Computed values

CsAgC2 (P42/mmc); r²SCAN; C33 13.76 GPa; C44 2.23 GPa; VRH Poisson's ratio 0.310
CoRuNi4Zn2C2 (I4/mmm); GGA-PBEsol; C33 503.9 GPa; C44 87.61 GPa; VRH Poisson's ratio 0.312; polycrystalline P-wave velocity 6.548 km s⁻¹; polycrystalline transverse sound velocity 3.423 km s⁻¹; θD from the mean sound velocity 518.5 K
LaY2O4I (No. 123); GGA-PBEsol; C33 77.28 GPa; C44 2.38 GPa; VRH Poisson's ratio 0.350
BaCoRhP2 (No. 119); GGA-PBEsol; C33 129.8 GPa; C44 49.63 GPa; VRH Poisson's ratio 0.261; polycrystalline P-wave velocity 5.037 km s⁻¹; polycrystalline transverse sound velocity 2.863 km s⁻¹; θD from the mean sound velocity 360.7 K
ScZr4TiGe4 (P4/m), on the lattice of ScZr4TiSi4; GGA-PBEsol; C33 227.4 GPa; C44 121.4 GPa; VRH Poisson's ratio 0.251; polycrystalline P-wave velocity 6.247 km s⁻¹; polycrystalline transverse sound velocity 3.602 km s⁻¹; θD from the mean sound velocity 456.4 K
CsLi2I3 (No. 115); GGA-PBEsol; C33 20.40 GPa; C44 7.90 GPa; VRH Poisson's ratio 0.308; polycrystalline P-wave velocity 2.420 km s⁻¹; polycrystalline transverse sound velocity 1.275 km s⁻¹; θD from the mean sound velocity 128.2 K
BaZn2P2 (No. 164); GGA-PBEsol; C33 139.3 GPa; C44 32.60 GPa; VRH Poisson's ratio 0.247; polycrystalline P-wave velocity 4.863 km s⁻¹; polycrystalline transverse sound velocity 2.818 km s⁻¹; θD from the mean sound velocity 335.6 K
CsHgSbCl6 (No. 149); GGA-PBEsol; C33 12.92 GPa; C44 5.18 GPa; VRH Poisson's ratio 0.389; polycrystalline P-wave velocity 2.265 km s⁻¹; polycrystalline transverse sound velocity 0.966 km s⁻¹; θD from the mean sound velocity 99.40 K
Hf2V3Rh (R-3m); HSE; C33 313.2 GPa; C44 95.78 GPa; VRH Poisson's ratio 0.312; polycrystalline P-wave velocity 5.328 km s⁻¹; polycrystalline transverse sound velocity 2.785 km s⁻¹; θD from the mean sound velocity 367.9 K
Ta4RhAl (No. 97); r²SCAN; C33 288.2 GPa; C44 28.99 GPa; VRH Poisson's ratio 0.406; polycrystalline P-wave velocity 4.377 km s⁻¹; polycrystalline transverse sound velocity 1.745 km s⁻¹; θD from the mean sound velocity 228.9 K
Co4ZnAl3 (No. 123); r²SCAN; C33 322.9 GPa; C44 159.3 GPa; VRH Poisson's ratio 0.224; polycrystalline P-wave velocity 7.267 km s⁻¹; polycrystalline transverse sound velocity 4.333 km s⁻¹; θD from the mean sound velocity 636.8 K
Mo3Co2NiSi3 (No. 156); GGA-PBEsol; C33 304.3 GPa; C44 35.58 GPa; VRH Poisson's ratio 0.425; polycrystalline P-wave velocity 5.865 km s⁻¹; polycrystalline transverse sound velocity 2.116 km s⁻¹; θD from the mean sound velocity 297.0 K